Computed values

Cl6LiNb (R-3, rhombohedral), -2.4% [0001] uniaxial strain, lateral dimensions fixed
functional: DFT-LDA
electron effective mass: 1.34 m0

O9Pb3SnTi2 (Cm, monoclinic), -2% [001] uniaxial strain
functional: WC
computed direct band gap: 2.148 eV